rVV10 run on NbReS4 (niobium rhenium sulfide) (P-1, #2), Bi at the Nb position, 1 of 6 replaced finished: density of states N(E) averaged over approximately EF ± 0.4 eV = 0.348 states/eV per atom
optB88-vdW run on TaTcIrAl (F-43m) finished: density of states N(E) averaged over approximately EF ± 0.4 eV = 0.083 states/eV per atom